DFT (r2SCAN) gives rhombohedral Ge3Ni5Sr2 (R-3m, no. 166) a shear modulus of 35 GPa and a Young's modulus of 93 GPa.

DFT (r2SCAN) predicts that hexagonal B6LiScTi (P6mm, no. 183) has a shear modulus of 128 GPa and a Young's modulus of 298 GPa.

DFT (r2SCAN) gives YScH (P63/mmc) a shear modulus of 35 GPa and a Young's modulus of 86 GPa.

DFT (r2SCAN) gives tetragonal PtSi3Y (I4mm, no. 107) a shear modulus of 49 GPa and a Young's modulus of 132 GPa.

r2SCAN+rVV10 predicts that trigonal Be3CoNi2 (P-3m1, no. 164) has a shear modulus of 143 GPa and a Young's modulus of 349 GPa.

r2SCAN+rVV10 predicts that rhombohedral AgRh3Se8 (R-3, no. 148) has a shear modulus of 45 GPa and a Young's modulus of 119 GPa.

DFT (r2SCAN) gives Mo2Ge (I4/mcm) a shear modulus of 86 GPa and a Young's modulus of 229 GPa.

r2SCAN+rVV10 gives orthorhombic AgGa3 (Pmm2, no. 25) a shear modulus of 22 GPa and a Young's modulus of 59 GPa.

DFT (r2SCAN) gives L12 GaPt3 a shear modulus of 87 GPa and a Young's modulus of 234 GPa.

DFT (r2SCAN) gives orthorhombic C3Ce3Mn (Cmcm, no. 63) a shear modulus of 57 GPa and a Young's modulus of 144 GPa.

DFT-PBEsol gives tetragonal CuGeMg (P4/nmm, no. 129) a shear modulus of 37 GPa and a Young's modulus of 96 GPa.

DFT (r2SCAN) gives monoclinic CeN2Ti (C2/m, no. 12) a shear modulus of 124 GPa and a Young's modulus of 308 GPa.

DFT (r2SCAN) predicts that monoclinic Cs4Hg3Se12Si2Zn3 (C2/c, no. 15) has a shear modulus of 12 GPa and a Young's modulus of 31 GPa.

DFT (r2SCAN) gives Zr10Rh9CuSn2Bi8 (P-4) a shear modulus of 58 GPa and a Young's modulus of 151 GPa.

r2SCAN+rVV10 gives MgCdTe2 (P-4m2) a shear modulus of 13 GPa and a Young's modulus of 36 GPa.

DFT (r2SCAN) gives HgIn2Te4 (R3) a shear modulus of 11 GPa and a Young's modulus of 28 GPa.